Calculated properties

Formula & Method & r(Ti-O), leaving ligand, reactant geometry [angstrom] & Total Mayer-Wiberg bond order to the leaving ligand & Relaxed force constant of the cleaved bond, before cleavage [N/m] & Bader fragment charge of the leaving ligand before dissociation [e] & De to unrelaxed fragments [kJ mol⁻¹] \\
\hline
the gas-phase reaction Ti(SiH3)(OMe)3 → Ti(SiH3)(OMe)2 + OMe & PBE0-D3(BJ) & 1.765 & 1.03 & 431 & -0.57 & 455 \\
gas-phase reaction TiCl3(OSiMe3) → TiCl3 + OSiMe3 & PBE0-D3(BJ) & 1.724 & 1.22 & 488 & -0.44 & 491 \\